Simulation summary

With r²SCAN+rVV10, we obtain for Ba on Sb's site in stibnite Sb2S3 (Pnma) (on the 4c site with 6 S neighbours at a mean 2.84 Å) a net atomic charge of Ba from Bader analysis, defect charge state +1 of 1.47 e and a net atomic charge of Ba from Bader analysis, defect charge state -1 of 1.47 e.